Computed values

| formula | space group | case | theory | average electron effective mass [m_e] |
|---|---|---|---|---|
| ordered Ta₀.₅Nb₀.₅N | Imm2, No. 44 | ε_biax = -1% in the (001) plane | LDA | 0.43 |